Relaxed structures from a DFT study of Sn on Zn's site at the perfect basal screw dislocation in ZnO (P63mc)

They can include metastable forms and reference structures, such as a clean host or a free molecule. Learned potentials proposed many of the starting structures, and made any amorphous part.

The defect in the dipole's cell (O288SnZn287, charge +2), relaxed in r2SCAN:
576
Lattice="16.8602 -15.5683 1.6174 16.7856 15.5684 -1.618 0 0 12.941" pbc="T T T"
O 23.587 7.457 -0.688
Zn 10.492 8.11 -0.64
O 12.351 7.489 -0.457
Zn 21.729 8.108 -0.497
O 21.733 10.081 -0.473
Zn 12.373 10.676 -0.454
O 21.722 4.89 -0.402
Zn 12.365 5.507 -0.393
O 17.989 7.476 -0.393
Zn 16.12 8.091 -0.379
O 16.126 10.068 -0.376
Zn 17.995 10.695 -0.379
O 16.118 4.88 -0.307
Zn 17.983 5.504 -0.314
O 17.986 12.67 -0.294
Zn 16.123 13.28 -0.279
O 12.34 2.295 -0.189
O 17.961 2.278 -0.157
Zn 21.666 2.933 -0.247
Zn 16.091 2.908 -0.141
O 16.115 -0.309 0.111
O 21.722 -0.322 0.146
Zn 17.971 0.311 0.081
Zn 23.505 0.376 0.127
Zn 12.378 0.332 0.187
O 3.932 2.299 0.213
Zn 30.118 2.903 0.196
Zn 16.107 -2.281 0.285
O 12.38 -2.9 0.377
Zn 21.7 -2.304 0.369
O 10.535 -0.284 0.411
O 26.298 2.192 0.377
Zn 7.716 2.891 0.462
Zn 23.59 -4.888 0.632
O 23.58 -2.886 0.572
Zn 10.527 -2.248 0.58
O 7.714 4.874 0.591
Zn 26.371 5.492 0.616
O 10.519 -5.496 0.676
Zn 24.516 8.109 0.929
O 27.348 -5.458 0.982
Zn 6.804 -4.841 0.96
O 6.798 -2.866 1.008
O 24.537 4.839 1.014
Zn 9.548 5.504 1.013
O 9.542 7.496 0.98
Zn 27.356 -2.316 1.083
Zn 24.515 2.886 1.107
O 20.791 7.489 1.124
O 13.322 10.065 1.15
Zn 20.794 10.706 1.146
Zn 4.938 -2.259 1.226
O 13.309 4.892 1.225
Zn 20.778 5.525 1.213
O 15.18 7.475 1.24
Zn 13.315 8.082 1.156
Zn 18.921 8.105 1.226
O 18.928 10.078 1.239
Zn 15.198 10.677 1.245
O 29.2 -2.899 1.286
Zn 6.784 0.374 1.289
O 9.489 2.271 1.253
O 18.923 4.881 1.306
Zn 15.181 5.497 1.312
O 15.189 12.654 1.339
Zn 18.923 13.296 1.326
O 4.944 -0.285 1.438
O 27.31 -0.29 1.432
O 20.753 2.274 1.379
Zn 13.289 2.92 1.431
O 32.97 -0.316 1.507
Zn 1.196 0.32 1.504
Zn 29.245 0.307 1.484
O 15.155 2.29 1.479
Zn 18.88 2.914 1.461
O 18.894 -0.323 1.711
Zn 15.181 0.319 1.73
Zn 20.724 0.325 1.724
O 15.183 -13.301 1.763
Zn 18.932 -12.653 1.761
O 13.321 -0.298 1.81
O 29.163 2.252 1.824
Zn 4.878 2.93 1.833
O 18.932 -10.68 1.923
Zn 15.189 -10.07 1.932
O 15.177 -2.903 1.906
Zn 18.897 -2.297 1.901
Zn 27.331 2.896 1.928
O 13.319 -10.708 2.03
Zn 20.797 -10.058 2.005
O 15.177 -8.1 2.003
Zn 18.916 -7.478 2.002
O 18.914 -5.5 1.991
Zn 15.177 -4.876 1.998
O 20.773 -2.918 1.986
Zn 13.312 -2.268 1.993
O 24.566 -0.328 2.012
Zn 9.548 0.355 2.018
O 20.791 -8.079 2.097
Zn 13.312 -7.472 2.09
O 13.313 -5.503 2.1
Zn 20.778 -4.901 2.07
O 6.711 2.277 2.052
O 9.574 -2.875 2.201
Zn 24.474 -2.379 2.201
O 27.311 4.817 2.237
Zn 6.754 5.494 2.211
O 9.582 -8.115 2.274
Zn 24.548 -7.456 2.295
O 24.552 -5.447 2.273
Zn 9.586 -4.847 2.29
O 23.588 7.459 2.549
O 7.736 -5.489 2.578
Zn 26.401 -4.853 2.599
Zn 7.746 -2.227 2.632
O 10.506 4.885 2.628
Zn 23.588 5.494 2.626
Zn 10.494 8.111 2.593
O 26.363 -2.789 2.739
Zn 21.729 8.11 2.743
O 4.001 -2.887 2.84
O 23.528 2.255 2.774
O 21.726 4.892 2.833
Zn 12.365 5.51 2.842
O 12.356 7.495 2.778
O 17.991 7.476 2.844
O 21.733 10.083 2.764
Zn 12.407 10.632 2.786
Zn 30.197 -2.306 2.889
O 7.792 -0.255 2.865
Zn 10.485 2.918 2.87
O 16.121 4.878 2.929
Zn 17.985 5.504 2.927
Zn 16.122 8.089 2.859
O 16.126 10.065 2.863
Zn 17.996 10.694 2.859
O 17.991 12.669 2.943
O 12.339 2.296 3.046
Zn 21.662 2.942 2.987
Zn 16.127 13.278 2.962
O 2.134 -0.299 3.119
O 30.181 -0.333 3.082
Sn 26.208 0.143 3.117
Zn 3.998 0.345 3.062
Zn 32.059 0.307 3.128
O 17.967 2.278 3.086
Zn 16.096 2.906 3.098
Zn 17.975 0.311 3.339
O 17.991 -13.283 3.379
Zn 16.13 -12.666 3.378
O 21.632 -0.351 3.37
O 16.116 -0.307 3.354
Zn 12.377 0.333 3.424
Zn 23.356 0.397 3.44
O 3.932 2.297 3.446
Zn 30.119 2.911 3.434
O 16.122 -10.698 3.549
Zn 17.99 -10.067 3.541
O 17.976 -2.907 3.525
Zn 16.104 -2.28 3.524
O 21.747 -10.662 3.623
Zn 12.387 -10.07 3.645
O 17.981 -8.093 3.622
Zn 16.112 -7.473 3.62
O 16.111 -5.5 3.619
Zn 17.976 -4.884 3.609
O 12.379 -2.898 3.613
Zn 21.674 -2.327 3.617
O 10.534 -0.283 3.647
O 26.32 2.12 3.575
O 12.371 -8.107 3.709
Zn 21.733 -7.481 3.715
O 21.73 -5.493 3.696
Zn 12.381 -4.868 3.715
Zn 7.715 2.888 3.696
Zn 10.526 -2.247 3.815
O 7.713 4.871 3.824
Zn 26.376 5.493 3.85
O 23.605 -8.083 3.911
Zn 10.516 -7.459 3.89
O 10.518 -5.492 3.912
Zn 23.58 -4.891 3.903
O 23.561 -2.886 3.854
O 27.362 -5.449 4.202
Zn 6.803 -4.838 4.195
O 6.798 -2.863 4.243
O 24.546 4.819 4.245
Zn 9.549 5.495 4.246
O 9.548 7.486 4.209
Zn 24.518 8.113 4.165
Zn 27.446 -2.443 4.38
Zn 24.482 2.882 4.383
O 20.794 7.482 4.361
Zn 13.317 8.071 4.403
O 13.328 10.051 4.406
Zn 20.794 10.707 4.383
O 29.287 -2.948 4.519
Zn 4.937 -2.259 4.462
Zn 6.784 0.373 4.524
O 9.489 2.27 4.486
O 13.309 4.889 4.457
O 18.929 4.876 4.543
Zn 15.182 5.493 4.548
Zn 20.785 5.517 4.459
O 15.184 7.47 4.477
Zn 18.925 8.102 4.464
O 18.929 10.075 4.477
Zn 15.2 10.673 4.487
O 27.47 -0.392 4.583
O 20.771 2.265 4.617
O 15.202 12.649 4.583
Zn 18.923 13.295 4.565
O 4.942 -0.285 4.673
O 32.977 -0.316 4.748
Zn 1.202 0.32 4.742
Zn 29.344 0.314 4.718
O 15.156 2.29 4.716
Zn 13.29 2.917 4.665
Zn 18.898 2.908 4.702
O 24.801 -0.239 4.912
O 15.183 -13.298 4.999
Zn 18.932 -12.652 4.996
O 13.322 -0.297 5.047
O 18.916 -0.317 4.965
Zn 15.181 0.32 4.972
Zn 20.753 0.32 5.016
O 15.176 -2.902 5.145
Zn 18.896 -2.292 5.146
O 29.155 2.251 5.054
Zn 4.876 2.926 5.067
O 18.932 -10.679 5.158
Zn 15.192 -10.068 5.166
Zn 20.798 -10.056 5.242
O 15.176 -8.099 5.238
Zn 18.918 -7.477 5.239
O 18.916 -5.499 5.229
Zn 15.177 -4.875 5.236
O 20.768 -2.912 5.247
Zn 13.311 -2.267 5.23
O 13.319 -10.705 5.261
O 20.793 -8.077 5.337
Zn 13.313 -7.471 5.325
O 13.313 -5.501 5.335
Zn 20.778 -4.896 5.32
Zn 9.547 0.354 5.253
O 6.711 2.275 5.287
Zn 27.331 2.891 5.274
O 9.574 -2.874 5.436
Zn 24.583 -2.282 5.409
Zn 6.754 5.484 5.449
O 9.582 -8.116 5.506
Zn 24.547 -7.481 5.533
O 24.556 -5.486 5.505
Zn 9.586 -4.845 5.527
O 27.314 4.827 5.461
O 7.736 -5.486 5.814
Zn 26.404 -4.902 5.848
O 23.589 7.454 5.78
Zn 10.497 8.082 5.834
O 26.39 -2.89 5.95
Zn 7.745 -2.227 5.868
O 10.505 4.88 5.864
Zn 23.593 5.492 5.865
O 23.552 2.193 6.002
O 12.36 7.476 6.018
Zn 21.731 8.11 5.978
O 21.733 10.081 6
Zn 12.383 10.655 6.021
O 4.002 -2.887 6.077
O 7.791 -0.255 6.102
Zn 10.484 2.913 6.105
O 21.739 4.862 6.065
Zn 12.367 5.496 6.08
O 17.993 7.472 6.08
Zn 16.124 8.086 6.097
O 16.129 10.062 6.105
Zn 17.996 10.692 6.097
Zn 30.208 -2.311 6.154
Zn 21.704 2.901 6.233
O 16.121 4.877 6.166
Zn 17.987 5.5 6.162
O 17.992 12.667 6.183
Zn 16.128 13.277 6.209
O 30.199 -0.336 6.337
Zn 3.999 0.345 6.299
Zn 26.433 0.296 6.259
O 12.339 2.295 6.281
O 17.969 2.278 6.319
Zn 16.099 2.906 6.334
O 2.136 -0.3 6.359
Zn 32.07 0.306 6.377
O 17.994 -13.283 6.613
Zn 16.134 -12.663 6.613
O 16.124 -0.306 6.592
O 21.821 -0.321 6.574
Zn 17.982 0.314 6.584
Zn 12.376 0.332 6.659
Zn 23.651 0.323 6.683
O 3.933 2.296 6.683
Zn 30.122 2.903 6.68
O 16.123 -10.695 6.783
Zn 17.992 -10.065 6.777
Zn 17.977 -4.881 6.847
O 12.378 -2.9 6.849
O 17.975 -2.905 6.768
Zn 16.105 -2.28 6.763
Zn 21.737 -2.301 6.838
O 26.322 2.205 6.844
O 21.746 -10.667 6.858
Zn 12.392 -10.067 6.88
O 12.372 -8.105 6.943
O 17.983 -8.091 6.858
Zn 16.113 -7.473 6.856
O 16.113 -5.5 6.855
O 21.754 -5.485 6.929
O 10.533 -0.284 6.882
Zn 7.713 2.882 6.932
Zn 21.744 -7.472 6.951
Zn 12.38 -4.87 6.951
O 23.623 -2.855 7.035
Zn 10.516 -7.463 7.127
O 10.518 -5.495 7.146
Zn 23.605 -4.857 7.119
Zn 10.525 -2.247 7.051
O 7.711 4.863 7.062
Zn 26.373 5.482 7.091
O 23.606 -8.097 7.15
O 27.366 -5.495 7.445
Zn 6.804 -4.839 7.432
Zn 24.519 8.106 7.401
O 6.797 -2.864 7.479
O 24.539 4.816 7.476
Zn 9.546 5.486 7.485
O 9.543 7.474 7.45
Zn 27.391 -2.32 7.582
Zn 24.531 2.857 7.608
O 20.795 7.473 7.592
Zn 13.313 8.079 7.636
O 13.317 10.059 7.639
Zn 20.794 10.706 7.619
O 29.239 -2.933 7.748
Zn 4.936 -2.259 7.699
O 9.489 2.269 7.723
O 13.31 4.884 7.697
Zn 20.791 5.505 7.683
O 15.18 7.471 7.713
Zn 18.927 8.099 7.698
O 18.93 10.072 7.714
Zn 15.189 10.676 7.72
O 27.427 -0.349 7.792
Zn 6.783 0.371 7.762
O 20.774 2.255 7.844
O 18.931 4.872 7.776
Zn 15.18 5.495 7.783
O 15.177 12.653 7.818
Zn 18.923 13.296 7.804
O 4.941 -0.286 7.912
O 15.156 2.288 7.949
Zn 13.29 2.913 7.901
Zn 18.908 2.902 7.934
O 32.983 -0.318 7.996
Zn 1.205 0.32 7.982
Zn 29.275 0.303 7.955
O 15.188 -13.297 8.231
Zn 18.934 -12.652 8.232
O 18.971 -0.314 8.181
Zn 15.181 0.319 8.206
Zn 20.834 0.304 8.2
O 13.322 -0.299 8.282
O 24.672 -0.287 8.33
O 29.163 2.259 8.293
Zn 4.877 2.927 8.303
O 18.934 -10.679 8.393
Zn 15.192 -10.069 8.402
O 15.175 -2.902 8.38
Zn 18.926 -2.29 8.372
O 13.321 -10.707 8.494
Zn 20.8 -10.054 8.475
O 15.177 -8.1 8.473
Zn 18.924 -7.473 8.473
O 18.931 -5.494 8.461
Zn 15.177 -4.875 8.471
Zn 20.794 -4.885 8.546
O 20.804 -2.9 8.458
Zn 13.31 -2.269 8.466
Zn 9.546 0.353 8.489
O 6.711 2.274 8.526
Zn 27.317 2.885 8.482
O 20.797 -8.076 8.568
Zn 13.313 -7.472 8.561
O 13.313 -5.502 8.57
O 9.582 -8.122 8.74
O 24.558 -5.482 8.73
O 9.574 -2.877 8.672
Zn 24.576 -2.272 8.659
O 27.318 4.835 8.704
Zn 6.754 5.487 8.683
Zn 24.549 -7.474 8.764
Zn 9.586 -4.848 8.762
O 7.736 -5.491 9.048
O 23.588 7.45 9.014
Zn 26.411 -4.886 9.066
Zn 7.746 -2.228 9.104
O 10.506 4.879 9.103
Zn 23.59 5.481 9.093
Zn 10.494 8.088 9.066
O 26.392 -2.895 9.175
O 23.54 2.228 9.234
Zn 21.732 8.105 9.209
O 21.734 10.077 9.233
O 4.001 -2.888 9.314
O 7.791 -0.256 9.337
Zn 10.484 2.913 9.342
O 21.73 4.868 9.302
Zn 12.366 5.5 9.314
O 12.358 7.48 9.252
O 17.989 7.473 9.313
Zn 16.121 8.09 9.33
O 16.122 10.067 9.338
Zn 12.372 10.667 9.251
Zn 17.991 10.693 9.33
Zn 30.177 -2.305 9.375
Zn 26.41 0.301 9.383
O 16.12 4.878 9.4
Zn 17.986 5.501 9.391
O 17.979 12.669 9.416
Zn 16.114 13.278 9.438
Zn 3.998 0.346 9.538
O 12.339 2.293 9.517
O 17.968 2.274 9.546
Zn 21.697 2.904 9.464
O 2.135 -0.3 9.6
O 30.181 -0.333 9.572
Zn 32.048 0.306 9.61
Zn 16.1 2.906 9.565
O 17.995 -13.282 9.849
O 16.136 -0.307 9.818
O 21.782 -0.317 9.839
Zn 18 0.308 9.789
Zn 16.134 -12.664 9.852
Zn 12.375 0.331 9.894
Zn 23.617 0.327 9.909
O 3.933 2.298 9.92
Zn 30.117 2.901 9.912
O 16.124 -10.695 10.019
Zn 17.993 -10.064 10.011
O 17.986 -2.904 9.986
Zn 16.114 -2.28 9.992
O 21.746 -10.666 10.092
Zn 12.392 -10.072 10.117
O 17.985 -8.09 10.09
Zn 16.115 -7.474 10.09
O 16.117 -5.499 10.088
Zn 17.982 -4.881 10.075
O 12.377 -2.901 10.084
Zn 21.736 -2.296 10.075
O 10.532 -0.285 10.117
O 26.312 2.205 10.083
O 12.375 -8.106 10.178
Zn 21.743 -7.474 10.184
O 21.751 -5.488 10.162
Zn 12.379 -4.872 10.187
Zn 7.714 2.888 10.169
Zn 23.606 -4.866 10.347
O 23.612 -2.874 10.283
Zn 10.525 -2.249 10.287
O 7.712 4.871 10.299
Zn 26.374 5.484 10.325
O 23.607 -8.093 10.384
Zn 10.516 -7.469 10.361
O 10.518 -5.498 10.381
Zn 24.517 8.104 10.634
O 27.358 -5.491 10.68
Zn 6.804 -4.842 10.667
O 6.799 -2.867 10.714
O 24.538 4.832 10.717
Zn 9.549 5.493 10.721
O 9.546 7.483 10.689
Zn 27.368 -2.297 10.793
Zn 24.529 2.87 10.818
O 20.792 7.48 10.826
Zn 4.939 -2.258 10.933
O 13.309 4.887 10.933
Zn 20.783 5.513 10.913
O 15.175 7.476 10.946
Zn 13.309 8.088 10.867
Zn 18.924 8.102 10.931
O 13.308 10.07 10.871
O 18.93 10.075 10.945
Zn 20.795 10.705 10.851
O 29.215 -2.921 10.984
O 27.379 -0.328 11.017
Zn 6.785 0.374 10.996
O 9.489 2.27 10.96
O 18.924 4.877 11.011
Zn 15.179 5.499 11.016
Zn 15.184 10.68 10.953
Zn 18.924 13.296 11.032
O 4.945 -0.285 11.146
O 20.758 2.267 11.082
Zn 13.29 2.916 11.136
O 15.162 12.659 11.053
O 32.965 -0.317 11.232
Zn 1.19 0.318 11.218
Zn 29.236 0.305 11.172
O 15.155 2.287 11.181
Zn 18.891 2.908 11.164
O 18.937 -0.317 11.418
Zn 15.182 0.318 11.428
Zn 20.785 0.315 11.427
O 15.187 -13.296 11.468
Zn 18.932 -12.653 11.469
O 13.323 -0.299 11.514
O 29.156 2.259 11.531
Zn 4.878 2.931 11.539
O 18.933 -10.68 11.629
Zn 15.192 -10.071 11.638
O 15.178 -2.903 11.608
Zn 18.913 -2.292 11.604
O 24.63 -0.289 11.635
O 13.323 -10.707 11.734
Zn 20.799 -10.057 11.709
O 15.178 -8.1 11.707
Zn 18.921 -7.475 11.707
O 18.925 -5.497 11.694
Zn 15.178 -4.876 11.703
O 20.789 -2.905 11.687
Zn 13.313 -2.269 11.698
Zn 9.548 0.355 11.725
Zn 27.308 2.887 11.686
O 20.794 -8.079 11.801
Zn 13.314 -7.474 11.796
O 13.314 -5.503 11.805
Zn 20.788 -4.889 11.774
O 6.711 2.276 11.761
O 9.574 -2.878 11.908
Zn 24.558 -2.273 11.897
O 27.315 4.832 11.946
Zn 6.756 5.496 11.92
O 9.583 -8.118 11.978
Zn 24.551 -7.475 11.996
O 24.558 -5.481 11.967
Zn 9.586 -4.85 11.996
O 7.736 -5.492 12.283
Zn 26.407 -4.873 12.292
Zn 7.747 -2.228 12.339
O 10.505 4.883 12.339
Zn 23.586 5.489 12.327
O 26.384 -2.873 12.418
O 4.001 -2.889 12.546
O 23.519 2.267 12.469
Zn 30.163 -2.303 12.599
O 7.793 -0.256 12.572
Zn 26.358 0.333 12.568
Zn 10.486 2.917 12.578
O 2.136 -0.3 12.828
O 30.135 -0.328 12.809
Zn 3.998 0.347 12.769
Zn 32.02 0.301 12.841
O 17.992 -13.284 13.085
Zn 16.131 -12.667 13.087
Zn 17.991 -10.066 13.246
O 17.978 -2.909 13.22
O 16.123 -10.698 13.256
O 21.749 -10.661 13.328
O 17.982 -8.092 13.324
Zn 16.112 -7.474 13.325
O 16.112 -5.501 13.323
Zn 17.977 -4.885 13.309
Zn 12.389 -10.073 13.351
O 12.374 -8.107 13.414
Zn 21.737 -7.482 13.418
O 21.737 -5.495 13.396
Zn 12.381 -4.87 13.421
O 23.608 -8.081 13.623
Zn 10.517 -7.465 13.596
